Calculated properties

crystal	space group	system	method	result
rhombohedral PbTi(BO3)2	R-3	-	r²SCAN	cell volume per atom 11.4 Å3/atom
tetragonal BaMnZnP2	I-4m2	-	r2SCANh	net magnetic moment μ 0.00 μB/atom
orthorhombic NdTmSbTe3	Pmm2	-	r2SCAN+rVV10	crystal density 7.87 g/cm3; formation energy with respect to competing phases 57 meV per atom; N(EF) 0.13 per eV per atom
hexagonal Li2NiSi	P63/mmc	-	PBEsol	formation energy per atom -0.29 eV per atom
monoclinic WTeO5	P21	gap: HSE06, wavelength: 589, thickness: 500	an independent-particle absorption spectrum (r2SCAN+rVV10, shifted to HSE06's gap)	theoretical absorption onset offset E_onset − Eg 0.16 eV; variation of the optical absorption onset with polarisation 0.41 eV; linear absorption coefficient at a wavelength of 589 nm 0.00 per μm; photovoltaic efficiency limit for an absorber thickness of 500 nm 0.5 %; refractive index at a wavelength of 589 nm 2.26; 589 nm birefringence 0.205
orthorhombic LiLaSnGe	Cmcm	-	PBEsol	resistivity of a square wire of width 8 nm at 300 K 40.4 micro-ohm cm
MnFe2Pd	Fm-3m	-	r2SCAN, from the Fermi surface	average plasma frequency 5.82 eV
tetragonal Zr2Cu2Zn	P4/mbm	-	PBEsol	crystal density 7.55 g/cm3; N(EF) 1.02 per eV per atom
monoclinic Ra2LaI2Br5	P21/m	-	HSE06	theoretical band gap Eg 4.57 eV
orthorhombic Na2SrSbH	Pmma	-	r2SCAN+rVV10	electron DOS mass 0.51 m_e; lightest principal electron mass 0.40 m_e; heaviest principal electron mass 0.71 m_e; energy separation to the next conduction band at the CBM 0.32 eV; hole DOS mass 0.59 m_e; mh* along the lightest direction 0.12 m_e
orthorhombic ZrCd	Pmma	-	r²SCAN	crystal density 7.85 g/cm3; cohesive energy per atom 3.50 eV per atom; N(EF) 0.719 per eV per atom
tetragonal TaGa3	I4/mmm	-	anisotropic Eliashberg theory in PBEsol	superconducting critical temperature Tc (anisotropic Migdal–Eliashberg) 0.0 K